Calculated properties

Formula & Symmetry & Case & observed & Method & Result \\
\hline
2H-MoS2 & P63/mmc & neutral Mo vacancy, 24-atom cell & - & rev-vdW-DF2 & average outward displacement of the defect's nearest neighbors -0.009 Å; maximum change in position of a host atom 0.029 Å \\
tetragonal lead tin telluride (PbSn₄Te₅) & I4/mmm & (1 1 0) slab, 12.9 Å thick film & - & SCAN & E_vac − E_CBM 3.64 eV \\
orthorhombic magnesium iron boride (Mg₃FeB₈) & Cmmm & - & - & DFT (PBE) & length of lattice vector a 6.744 Å; cell length b 10.50 Å; c-axis length 3.030 Å \\
Bi & - & (11-20) film, about 9 Å thick, with In for the outermost Bi & - & DFT (PBEsol) & workfunction 4.04 eV \\
monoclinic ruthenium palladium silicide (RuPdSi₂) & P2₁ & - & - & DFT (PBE) & calculated E_gap 0.00 eV \\
cubic intermetallic Co₄Al₃Fe & Im-3m & neutral Co vacancy defect, pure-element reservoirs, 32-atom supercell & - & DFT (PBE) & energy of formation 1.38 eV \\
h-scandium(III) nitride & - & - & ScN (rock-salt, Fm-3m): smallest direct gap 2.1 eV & HSE03 & calculated smallest direct gap 2.049 eV \\
orthorhombic tin germanide (SnGe) & Pmm2 & (1 0 0) slab, 11.0 Å film with H-terminated surfaces & - & DFT (PBE) & E_vac − E_CBM 4.16 eV \\
Sr3SeTe2 & P-6m2 & - & - & HSE03 & calculated maximum bandgap in the neighbourhood of the Fermi energy 2.512 eV; calculated energy gap between occupied and unoccupied states 2.512 eV \\
trigonal AsIn₃Sb₂ & P3m1 & Pb substitutional on In (next to 3 As and 1 Sb), doped with 8.33% lead & - & DFT (PBEsol) & length of lattice vector a 4.549 Å; c-axis length 11.05 Å; ⟨dNN⟩ (dopant site, 4-fold coordination) 2.867 Å; change in cell volume per atom 1.547 % \\
monoclinic AlAsGaIn₂P₃ & Cm & - & - & r2SCAN meta-GGA & density ρ 4.366 g/cm³; ⟨dNN⟩ 2.431 Å; length of lattice vector a 13.41 Å; cell length b 4.040 Å; c-axis length 7.046 Å; β (conventional cell) 99.96 deg \\
orthorhombic O₄SiSn & C222₁ & - & - & HSE06@PBE & calculated E_gap 4.93 eV \\